{"formula": "vanadium aluminum carbide", "sg": "P6_3/mmc", "case": "point defect Zn(i)", "xc": "r²SCAN", "atomic magnetic moment of zinc [Bohr magnetons]": 0, "relaxation volume ΔV_rel [Å^3]": 13.4, "d_min(Zn-Al) [Å]": 2.19, "d_min(Zn-V) [Å]": 2.69}